Calculated properties

With r²SCAN+rVV10, we obtain for a full inhibitor layer of 1,2,4-triazole (bound by triazole → C2H3N3*) on bare W(110) surface (1.48 nm² slab cell, inhibitor loading 2.7 molecules/nm²) (remark: sensitive to the site) a mean C-W bond length to the surface of 2.37 Å, a mean N-W bond length to the surface of 2.14 Å, a mean Bader (QTAIM) charge of a molecule's largest adsorbed fragment of -2.16 e and a supercell dipole moment change from the uninhibited surface, positive when the positive end points to the vacuum of 1.23 e Å.